## KSrSb (P4/nmm)
HSE06 results
computed band gap E$_g$: 1.9 eV

## LiCaFeN$_2$ (P3m1)
HSE06 results
computed band gap E$_g$: 2.1 eV

## CaMnBeP2 (P-3m1)
HSE06 results
computed band gap E$_g$: 1.4 eV

## MgPt$_3$O$_6$ (Cmmm)
HSE06 results
computed band gap E$_g$: 1.3 eV

## Tb$_2$MgS$_4$ (Cmc2$_1$)
r2SCAN results
remark: 4f levels left out
computed band gap E$_g$: 1.6 eV

## indium pyrosilicate (C2/m)
DD-r2SCANH with spin-orbit coupling results
computed band gap E$_g$: 6.4 eV

## SrZr$_2$VN$_5$ (P2$_1$)
r2SCAN results
computed band gap E$_g$: 1.1 eV

## Li$_2$NiSc$_2$S$_5$ (R$\bar{3}$m)
HSE06 results
computed band gap E$_g$: 0.0 eV

## GaSnTaO$_6$ (P6$_3$22)
r2SCAN+rVV10 results
computed band gap E$_g$: 3.4 eV

## TiWO$_5$ (P4/nmm)
r2SCAN+rVV10 results
computed band gap E$_g$: 2.8 eV

## calcio-olivine (C2S)
HSE06 results
computed band gap E$_g$: 5.9 eV

## C$_5$HB$_2$N$_2$ (R$\bar{3}$m)
r2SCAN+rVV10 results
computed band gap E$_g$: 2.1 eV

## Sr$_3$P$_2$Se$_8$ (P1)
r2SCAN results
computed band gap E$_g$: 2.0 eV

## Al$_2$HfTe$_5$ (P$\bar{1}$)
r2SCAN+rVV10 results
computed band gap E$_g$: 0.0 eV

## P$_8$O$_{17}$ (P2$_1$/m)
HSE06 results
computed band gap E$_g$: 6.0 eV

## Gd3Ga5O12 (P-3m1)
HSE06 results
computed band gap E$_g$: 3.3 eV
measured: Gd3Ga5O12 (garnet, Ia-3d): band gap 5.7 eV (298 K)